First-principles data

PBE run on HfSiC2 in P3m1 finished: electron effective mass = 0.34 m₀
LAK run on YInAlN3 in Amm2 finished: electron effective mass = 0.14 m₀
PBEsol run on LiNbCl6 (lithium hexachloroniobate), atomically thin sheet finished: electron effective mass = 2.06 m₀
r2SCAN+rVV10 run on Ca2ScVO6 in I4/m, (001)-plane biaxial strain: -1% finished: electron effective mass = 1.07 m₀
LDA run on HgMg3S2Se2 in P3m1 finished: electron effective mass = 0.13 m₀
PBE run on beta-cesium lead iodide, (001)-plane biaxial strain: +1% finished: electron effective mass = 0.20 m₀
r2SCAN run on Na2TaNbO6 in P4/m finished: electron effective mass = 0.45 m₀
PBEsol run on HfTi3O8 in C2/m, under uniaxial strain of +1.6% in the [001] direction (remark: doubtful) finished: electron effective mass = 0.92 m₀
PBEsol run on KI (potassium iodide) in Fm-3m finished: electron effective mass = 0.32 m₀; vs lab value: electron mass 0.4 m_e (band mass, cyclotron resonance)
PBEsol run on PbZrO3 (lead zirconate) in Amm2, under uniaxial strain of -1% in the [010] direction finished: electron effective mass = 0.33 m₀
r2SCAN run on CdZn3Te4 in P3m1, (0001)-plane biaxial strain: -2.4% finished: electron effective mass = 0.12 m₀
r2SCAN run on Y2TaNbO8 in C2, uniaxial ε_[001] = +1.5%, ε_⊥ = 0 finished: electron effective mass = 3.27 m₀